Simulation summary

GaBNAs (P-6m2), +0.5% isotropic strain within the (0001) plane; GW (G0W0 from r2SCAN); calculated band gap 0.4 eV